1. a-Al<sub>2</sub>O<sub>3</sub> slab with 7.2 surface OH per nm², reaction O-H* + Hf(NO3)4 → O-Hf(NO3)3* + HNO3, supercell area 1.11 nm², p<sub>gas</sub> = 10 Pa: transition-state theory on optB88-vdW//r2SCAN+rVV10 (remark: r2SCAN+rVV10 missed its lab check on sticking probabilities; one patch of a glass that a learned potential made; other bonds change too; the slab has a lower form) base-10 logarithm of the reverse rate coefficient in s⁻¹ at 250 °C 10.5, log10 of the reaction probability at 250 °C 0.0